{"compound": "MoO(OH)Cl2* + H* → MoOCl2* + H2O* step on the (111) surface of Mo", "method": "RPBE//rev-vdW-DF2", "remark": "this method puts whole depositions too far uphill", "reaction energy relative to isolated adsorbed species, without coadsorbate interactions [eV]": 0.58}
{"compound": "conversion of surface-bound cyclo[CCH(O)CH2CHCHCH] to cyclo[CCH(O)CHCHCHCH] by O adatoms, with OH* as co-product, on Ru(10-11)", "method": "rev-vdW-DF2", "remark": "not checked against measurements", "reaction energy relative to isolated adsorbed species, without coadsorbate interactions [eV]": 0.11}